Computed values

Within PBEsol, HfVO4 (Pmc21) is found to have a magnetic moment per atom of 0.2 μ_B/atom.

The (001) surface of rutile VO2 (P42/mnm) (7.0 Å film) was studied in PBE+U, where its magnetic moment per atom equals 0.3 μ_B/atom.

FeCoTe₂ (100) (#44) (7.9 Å thick layer) was studied in RPBE (remark: doubtful), where its magnetic moment per atom equals 0.4 μ_B/atom.

Mn$_{3}$Fe$_{3}$Sb$_{2}$P (P-6, hexagonal) was studied in revTPSS, where its magnetic moment per atom equals 1.5 μ_B/atom.

The (110) surface of CoPtNi (I4mm) (7.4 Å film) was studied in r2SCAN, where its magnetic moment per atom equals 1.0 μ_B/atom.

Within PBE+D3(BJ), an ultrathin sheet of VSnS$_{3}$Se (Cm, monoclinic) (2 layers) is found to have a magnetic moment per atom of 0.1 μ_B/atom.

The (110) surface of MnAu2Al (Fm-3m) (4.4 Å film) was studied in PBEsol, where its magnetic moment per atom equals 1.1 μ_B/atom.

MnVSi$_{2}$ (P2$_{1}$, monoclinic) was studied in PBE, where its magnetic moment per atom equals 0.2 μ_B/atom.

Fe6PtNi (P-6m2) was studied in PBEsol (remark: doubtful: it relaxed to a cell whose proportions differ from the given one's by over 8%), where its magnetic moment per atom equals 0.8 μ_B/atom.

Co$_{2}$NiAl(100) (I4/mmm, tetragonal) (3.5 Å film) was studied in PBE, where its magnetic moment per atom equals 0.9 μ_B/atom.

A (110) slab of tetrataenite (NiFe) (7.1 Å film) was studied in PBE, where its magnetic moment per atom equals 1.7 μ_B/atom.

L12 Fe$_{3}$Ni(111) (8.1 Å film) was studied in PBE, where its magnetic moment per atom equals 2.1 μ_B/atom.

Within AM05, MoCoSi (F-43m, cubic) is found to have a magnetic moment per atom of 0.2 μ_B/atom.

MnSb (P63/mmc) was studied in r2SCAN, where its magnetic moment per atom equals 1.7 μ_B/atom. Measurements on it find a saturation moment per atom of 1.76 μB (NiAs type).

Within PBE, a (11-20) slab of vanadium monoselenide (VSe) (P6$_{3}$/mmc, hexagonal) (7.3 Å film) (remark: not the ground state) is found to have a magnetic moment per atom of 1.3 μ_B/atom.

Within PBEsol, TiNbO$_{4}$(100) (I-4m2, tetragonal) (5.9 Å film) is found to have a magnetic moment per atom of 0.0 μ_B/atom.